Calculated properties

When tetragonal Rb2SrIn intermetallic (P4/mmm) is calculated with mBEEF, the V/N is 58.2 Å3/atom.